Simulation summary

rev-vdW-DF2//r²SCAN+rVV10 run on bare Ru(0001), reaction HfCl4 → HfCl3* + Cl* at a full inhibitor layer of pivalic acid (bound by tBuCOOH → C5H9O2* + ½ H2; 3.8 per nm²), 1.57 nm² cell (remark: not checked against measurements) finished: reaction energy (from the separated reactants to the adsorbed products) = -1.32 eV
r²SCAN+rVV10//rev-vdW-DF2 run on the reaction Ti(C6H6)(NH3)* → Ti(C6H6)* + NH3* on N/Ti-terminated TiN(100) (remark: this method puts whole depositions too far uphill) finished: reaction energy (each species adsorbed separately) = 0.12 eV